First-principles data

## CsRbSn2Br6 in R32
HSE results
cell volume per atom: 39.2 Å³ per atom

## MgScRhSn in F-43m
r²SCAN results
remark: without LO-TO splitting
highest Γ-point phonon frequency: 253 cm^-1